DFT results

formula, functional, remark, result
Au(111)/LaOCl(001) (matlockite structure), r²SCAN+rVV10 with HSE06 band edges, -, barrier height ΦBn 2.41 eV
hexagonal NbN(101̄0) on a cubic InSb(100) substrate, r²SCAN+rVV10 with HSE06 band edges, this method failed a lab check: a barrier's change between two metals on one substrate, barrier height ΦBn -0.219 eV; barrier height ΦBp 0.308 eV
hexagonal MoC(112̄0) on a rhombohedral Ga₂O₃(0001) substrate, r²SCAN+rVV10 with HSE06 band edges, this method failed a lab check: a barrier's change between two metals on one substrate, barrier height ΦBn 1.35 eV; barrier height ΦBp 3.29 eV
"fcc Al(100) on an orthorhombic AgCu₂PS₄(110) substrate, coincidence cell 3", r²SCAN+rVV10 with HSE06 band edges, this method failed a lab check: a barrier's change between two metals on one substrate, barrier height ΦBn 1.40 eV; barrier height ΦBp 1.09 eV
AuGa₂/GaAs(100) stack, r²SCAN with HSE06 band edges, this method failed a lab check: a barrier's change between two contacts on one III–V crystal; this method failed a lab check: a barrier's change between two nitrides or other such compounds on Si or Ge, barrier height ΦBn 0.851 eV; barrier height ΦBp 0.374 eV
Fm-3m Au(111) on C2/c BiVO4(110), r²SCAN+rVV10 with HSE06 band edges, this method failed a lab check: a barrier's change between two metals on one substrate, barrier height ΦBn 1.12 eV; barrier height ΦBp 2.02 eV
P63/mmc Be(0001) on P41212 SiO2(101), r²SCAN+rVV10 with HSE06 band edges, this method failed a lab check: a barrier's change between two metals on one substrate, barrier height ΦBn 2.87 eV; barrier height ΦBp 4.69 eV
fcc Ag(100) on a cubic Cu₃NbSe₄(100) substrate, r²SCAN+rVV10 with HSE06 band edges, this method failed a lab check: a barrier's change between two metals on one substrate, barrier height ΦBn 0.658 eV; barrier height ΦBp 1.49 eV
fcc Au(110) on a hexagonal LiO(101̄0) substrate, r²SCAN+rVV10 with HSE06 band edges, this method failed a lab check: a barrier's change between two metals on one substrate, barrier height ΦBn 3.06 eV; barrier height ΦBp 1.30 eV
Fe(110)/LaScO₃(100) (orthorhombic perovskite structure), r²SCAN+rVV10 with HSE06 band edges, -, barrier height ΦBn 1.70 eV
Pm-3m VRh3(100) on Fm-3m CaS(100), r²SCAN+rVV10 with HSE06 band edges, this method failed a lab check: a barrier's change between two metals on one substrate, barrier height ΦBn 0.393 eV; barrier height ΦBp 3.00 eV
"cubic TiN(100) on a hexagonal MoSe₂(0001) substrate, coincidence cell 2", r²SCAN+rVV10 with HSE06 band edges, this method failed a lab check: a barrier's change between two metals on one substrate, barrier height ΦBn 0.347 eV; barrier height ΦBp 1.05 eV
Zr₀.₆Al₀.₄O₁.₈ on top of GaN, r²SCAN with hybrid band edges, a learned potential made the glass; this method failed a lab check: barrier for electrons, barrier height for electrons going from GaN to Zr₀.₆Al₀.₄O₁.₈ 1.67 eV
orthorhombic NiGe(101) on an orthorhombic BaSi₂O₅(100) substrate, r²SCAN+rVV10 with HSE06 band edges, this method failed a lab check: a barrier's change between two metals on one substrate, barrier height ΦBn 3.23 eV; barrier height ΦBp 3.45 eV
orthorhombic ZrGe₂(010) on a tetragonal ZrO₂(100) substrate, r²SCAN+rVV10 with HSE06 band edges, this method failed a lab check: a barrier's change between two metals on one substrate, barrier height ΦBn 1.18 eV; barrier height ΦBp 4.52 eV
delafossite PtCoO₂(011̄2) on a triclinic Nb₂Se₉(010) substrate, r²SCAN+rVV10 with HSE06 band edges, this method failed a lab check: a barrier's change between two metals on one substrate, barrier height ΦBn 0.961 eV; barrier height ΦBp 0.527 eV
P63/mmc Mg(10-11) on I-43d Sc4C3(110), r²SCAN+rVV10 with HSE06 band edges, this method failed a lab check: a barrier's change between two metals on one substrate, barrier height ΦBn 0.486 eV; barrier height ΦBp 0.483 eV
Cd on In2AsP(110), r²SCAN with HSE06 band edges, this method failed a lab check: a barrier's change between two contacts on one III–V crystal; this method failed a lab check: a barrier's change between two nitrides or other such compounds on Si or Ge, barrier height ΦBn 0.103 eV; barrier height ΦBp 0.648 eV
hexagonal Mg(0001) on an orthorhombic Si₂CN₄(100) substrate, r²SCAN+rVV10 with HSE06 band edges, this method failed a lab check: a barrier's change between two metals on one substrate, barrier height ΦBn 3.02 eV; barrier height ΦBp 2.75 eV
"fcc Au(111) on a cubic Lu₂O₃(100) substrate, coincidence cell 3", r²SCAN+rVV10 with HSE06 band edges, this method failed a lab check: a barrier's change between two metals on one substrate, barrier height ΦBn 3.82 eV; barrier height ΦBp 1.89 eV
Au(001)/KBr(001) (rock salt structure), r²SCAN+rVV10 with HSE06 band edges, -, barrier height ΦBn 2.93 eV
fcc Pt(100) on a monoclinic NdCuS₂(011) substrate, r²SCAN+rVV10 with HSE06 band edges, this method failed a lab check: a barrier's change between two metals on one substrate; 4f levels left out, barrier height ΦBn 1.14 eV; barrier height ΦBp 0.927 eV
Rh(111)/Bi₂O₃(1̄01) (bismite structure), r²SCAN+rVV10 with HSE06 band edges, -, barrier height ΦBn 1.71 eV
Pt₂Ge/Cd₂SeTe(001) stack, r²SCAN with HSE06 band edges, this method failed a lab check: a barrier's change between two contacts on one III–V crystal; this method failed a lab check: a barrier's change between two nitrides or other such compounds on Si or Ge, barrier height ΦBn 0.0818 eV; barrier height ΦBp 1.01 eV